Simulation summary

We ran PET-OMat-S (machine-learned potential) on Cd₂SnS₄ (I4̄2m, #121) and found that its bulk elastic modulus is 25 GPa. When In₂AlP₂As (I4̄m2, #119) is calculated with PET-OMat-S (machine-learned potential), the bulk elastic modulus is 62 GPa. When ScNbMn2 (P4/mmm) is calculated with DFT-PBEsol, the bulk elastic modulus is 150 GPa. When Nb2Co3Pd (C2) is calculated with DFT-PBEsol, the bulk elastic modulus is 213 GPa. We ran DFT-PBEsol on Ag₂AuCu (P4/mmm, #123) and found that its bulk elastic modulus is 143 GPa. When La₆Ge₂Se₃S (C2, #5) is calculated with PET-OMAD-S (machine-learned potential), the bulk elastic modulus is 68 GPa. We ran Stillinger-Weber (force field) on HgZnS₂ (Pna2₁, #33) and found that its bulk elastic modulus is 70 GPa. We ran DFT-HSE06 on ZrAgAl (P-6m2) and found that its bulk elastic modulus is 114 GPa.